| Formula | Space group | Case | lab value | Theory | Remark | Result |
|---|---|---|---|---|---|---|
| Fe2AgIO6 | R3 | - | - | HSE06 | - | calculated smallest direct gap 3.337 eV; largest atomic spin magnetic moment 4.062 Bohr magnetons |
| SnSrF6 | R-3 | - | - | SevenNet-l3i5 (machine-learned potential) | without LO-TO splitting | highest optical phonon frequency at Γ 557 cm-1 |
| scheelite-type calcium molybdenum oxide | I41/a | +1.5% uniaxial strain along [110] | - | PBEsol | - | strain energy 0.849 meV per atom; uniaxial stress (tension positive) 1.410 GPa |
| CdVAlO4 | Imma | - | - | AM05+U | - | largest atomic spin magnetic moment 1.928 Bohr magnetons |
| HfScAg8 | P4/m | - | - | r²SCAN | - | N(E) within ~0.2 eV of EF 0.230 states/eV per atom |
| NaAgPtH6 | P312 | - | - | PBEsol | - | electron effective mass 0.55 m₀ |
| IrNbW2 | P42/mmc | - | - | PBEsol | - | N(E) within ~0.2 eV of EF 1.111 states/eV per atom; G_VRH 129.8 GPa; modulus of elasticity (Hill average) 340.6 GPa; C11 584.5 GPa; C12 166.5 GPa; C13 168.5 GPa |
| AlRhF6 | R-3 | -1.5% uniaxial strain along [1-100] | - | r²SCAN | - | lattice parameter along the a axis 4.796 Å; lattice constant c 13.16 Å; ρ 4.601 g/cm^3; average nearest-neighbour interatomic distance 1.828 Å; shortest F–X distance (X in the first shell) 1.805 Å; maximum first-shell F–neighbour separation r_max 1.982 Å |
| CuRu2Y3 | P4/mmm | - | - | PBEsol+DMFT | - | maximum long-time d-shell magnetic moment in the paramagnetic phase 0.069 Bohr magnetons; maximum equal-time d-shell moment 1.449 Bohr magnetons; ratio of the quasiparticle effective mass to the band mass 1.078 |
| Al3PtWTi | Amm2 | - | - | HSE06 | - | N(E) within ~0.2 eV of EF 0.214 states/eV per atom |
| MoWTi2S2Se6 | Pmm2 | -1% biaxial strain in the (010) plane | - | r²SCAN+D3(BJ) | - | maximum first-shell W–neighbour separation r_max 2.523 Å; lattice strain perpendicular to the (010) planes 0.512 % |
| Mo5Ta | P2/m | +2% uniaxial strain along [100], other dimensions held | - | r²SCAN | - | lowest zone-centre optic mode frequency (negative when imaginary) 157.0 cm-1 |
| Na2RbLiS2 | P4mm | - | - | MS2 | - | volume 25.1 A^3/atom |
| rock-salt vanadium(IV) carbide | Fm-3m | +3.38% shear strain between [110] and [001] | unstrained VC (NaCl type, Fm-3m): band gap = 0 eV (a metal, no gap) | GW (G₀W₀@PBE) | - | calculated bandgap energy 0.00 eV |
| InCr4 | I4/m | - | - | HSE06 | - | K0 209 GPa |
| AlHg2CuSe4 | I-4 | - | - | PBEsol | without LO-TO splitting | highest optical phonon frequency at Γ 346 cm-1 |
| CdZnHf2 | P4/mmm | - | - | HSE06 | - | calculated bandgap energy 0.00 eV |
| Cd3BeSe2Te2 | C2 | - | - | LDA | doubtful: it includes the strain energy of another functional's geometry | enthalpy of mixing ΔH_mix from the I-42d end members Be2SeTe and Cd2SeTe 14.64 meV per atom |
| Al3AuAgSr | P63/mmc | - | - | r²SCAN+SOC | doubtful: it includes the strain energy of another functional's geometry | ΔEf -0.46 eV per atom |
| Al2Ni3Ca | P6/mmm | at 8 GPa | - | PBEsol | - | volume 13.9 A^3/atom |
| Cd5STe4 | I-4 | - | - | HISS | - | volume 32.6 A^3/atom |
| Ga5P4As | Imm2 | - | - | PET-OMat-S+D3(BJ) (machine-learned potential) | - | ΔEf -0.38 eV per atom |
| ScBaSiF | P4/nmm | +1.5% biaxial strain in the (100) plane | - | PBEsol | - | lowest zone-centre optic mode frequency (negative when imaginary) 58.24 cm-1 |
| Y2Se2Te | Immm | - | - | HSE06 | - | calculated bandgap energy 2.24 eV |